Compound  System  Theory  Remark  VBM depth below vacuum [eV]
AgAs₂BiSe₆  two-dimensional crystal, using the AgP₂BiSe₆ cell parameters  HSE06@PBE  doubtful  6.1
SnHgSe₂  two-dimensional crystal  PBEsol+D3(BJ)  doubtful  4.6